ordered Sr0.5Ca1.5Ag3Al in R3m | r2SCAN | density of states within about 0.4 eV of the Fermi energy: 0.480 states/eV per atom
LaYZnAl in Imm2 | r2SCAN | density of states within about 0.4 eV of the Fermi energy: 0.695 states/eV per atom
Al2Ge2Se3S in Fmm2 | HSE06 | density of states within about 0.4 eV of the Fermi energy: 0.207 states/eV per atom | max. Γ phonon freq. (computed cell): 469.5 1/cm
ordered Y3Al0.5Ga0.5N in Fm-3m | WC | density of states within about 0.4 eV of the Fermi energy: 0.387 states/eV per atom
theta-MnN in I4/mmm, +2.4% biaxial strain in the (001) plane | optPBE-vdW | density of states within about 0.4 eV of the Fermi energy: 0.461 states/eV per atom | highest spin moment of any atom: 3.169 μB | E_strained − E_unstrained: 13.57 meV per atom | direction-averaged in-plane stress σip (positive for tension): 9.083 GPa; vs observed: unstrained MnN (θ, tetragonally distorted rocksalt, I4/mmm): ordered moment = 3.3 μB (for Mn, 298 K, neutron powder diffraction)
Nb8Ni3Ru in C2/m | SG4 | density of states within about 0.4 eV of the Fermi energy: 0.979 states/eV per atom
MgCdCu4O6 in Pmm2 | PBEsol+SOC | density of states within about 0.4 eV of the Fermi energy: 0.326 states/eV per atom
CoPt2 in C2/m | SOGGA11 | density of states within about 0.4 eV of the Fermi energy: 1.249 states/eV per atom | spin polarization around the Fermi energy: -38.50 % | highest spin moment of any atom: 1.976 μB
Nb9Fe2Ru in C2/m, +2% biaxial strain in the (001) plane | r²SCAN+SOC | density of states within about 0.4 eV of the Fermi energy: 0.707 states/eV per atom | E_strained − E_unstrained: 11.48 meV per atom | direction-averaged in-plane stress σip (positive for tension): 5.412 GPa
Sc2NbSiO7 in Cm, on the lattice of Sc2NbVO7 | vdW-DF-cx (remark: doubtful: a missing or small moment may come from starting with too little spin, or none) | density of states within about 0.4 eV of the Fermi energy: 0.417 states/eV per atom
HfMoSn2S8 in C2/m | vdW-DF3-opt2 | density of states within about 0.4 eV of the Fermi energy: 0.456 states/eV per atom
MgInGa4S8 in F-43m, -3% uniaxial strain along [111] | r2SCAN | density of states within about 0.4 eV of the Fermi energy: 0.176 states/eV per atom | E_strained − E_unstrained: 5.426 meV per atom | uniaxial normal stress (compression negative): -2.833 GPa
NbSi5C6 in P3m1 | LDA | density of states within about 0.4 eV of the Fermi energy: 0.227 states/eV per atom
ordered ZrNbAl0.75Ga0.25 in Amm2 | HSE12+SOC | density of states within about 0.4 eV of the Fermi energy: 0.612 states/eV per atom
ordered Pt4CuZn0.5Hg0.5 in I4/mmm | LDA | density of states within about 0.4 eV of the Fermi energy: 0.951 states/eV per atom
Zr3HfTi2Ge2Si in Amm2 | HSE06 | density of states within about 0.4 eV of the Fermi energy: 0.446 states/eV per atom | mixing enthalpy with respect to P-62m Zr3Ti3Ge2Si and P-62m Zr3Hf3Ge2Si: 9.907 meV per atom